First-principles data

Formula, Symmetry, Theory, Result
TaFeSr₂O₆, "P2₁/c, monoclinic", r2SCAN+U, formation energy -3.02 eV/atom
ilmenite-type MnZnO₃, -, hybrid DFT (HSE06), volume 9.8 Å³/atom
VCu₃Se₂S₂, "Cmm2, orthorhombic", hybrid DFT (HSE06), computed least direct gap 2.16 eV; computed band gap with spin-orbit coupling 1.77 eV
wulfenite (lead molybdate), -, AFQMC on cohesion (with the RPA's size correction), cohesive energy by AFQMC 5.35 eV per atom; share of the cohesive energy that comes from correlation 58 %